Simulation summary

Ga6AlInAs6Sb2 (space group #6) by SCAN0 (remark: doubtful: it includes the strain energy of another functional's geometry) => energy of mixing from Ga3AlAs3Sb and Ga3InAs3Sb in the R3m structure -2.824 meV/atom